- Pd1 Zn3(100) surface [I4/mmm, #139], 9.4 Å film: HSE06 hybrid DFT theoretical band gap 0.00 eV
- B2 Mo5 P1 [Fmmm, #69]: DFT-LDA DOS near EF (about ±0.4 eV) 0.655 states/eV per atom
- HfTi3Pd2 [P4mm], neutral Pd vacancy (8-fold site), 24-atom cell: MS-B86bl DOS near EF (about ±0.4 eV) 0.823 states/eV per atom
- Hg1 Pb2 Sr4 [R-3m, #166]: PET-MAD-S 1.6 (machine-learned potential) (remark: without LO-TO splitting) top zone-centre optical mode 112 cm-1
- Pt7Au2 [P-31m]: DFT (PBEsol) volume per atom 15.4 Å³ per atom
- Mg2Pb5S4Se3 [Cm], Bi substituting for Se (site 2 of 3), 1 in 9: DFT (PBEsol) substitution energy 2.57 eV
- A15 Mo3Al, Nb_Al, 25% Nb: DFT (PBEsol) (remark: doubtful: differences from other cells or methods may come from unequal k-meshes, smearings or other settings) DOS near EF (about ±0.4 eV) 0.545 states/eV per atom
- Cr1 Pd6 Pt1 [P4/mmm, #123], Au_Pt, 1 in 4: vdW-DF-C09 DOS near EF (about ±0.4 eV) 1.386 states/eV per atom, spin polarization near the Fermi level 31.33 %, largest single-site spin moment (m_max) 2.873 μ_B
- Hf2 S6 V1 [P-31m, #162]: DFT-LDA DOS near EF (about ±0.4 eV) 0.438 states/eV per atom, spin polarization near the Fermi level 78.60 %, largest single-site spin moment (m_max) 1.025 μ_B
- Ge1 Si5(001) surface [P2/c, #13], 4.1 Å film, hydrogen-capped: HSE06 hybrid DFT theoretical band gap 3.45 eV
- chalcopyrite AgGaSe2 [I-42d], Ir substituting for Ag, 1 in 8: r2SCAN+rVV10 (remark: doubtful: the moment doesn't fit the electron count, so bands are partly filled on this k-mesh) net magnetic moment of the simulation cell (spin only) 1.292 μ_B, largest single-site spin moment (m_max) 0.706 μ_B
- Bi1 Cs1 F6 Hg1 [P312, #149], F_i[0], 27-atom cell: DFT-LDA net magnetic moment of the simulation cell (spin only) 1 μ_B, largest single-site spin moment (m_max) 0.198 μ_B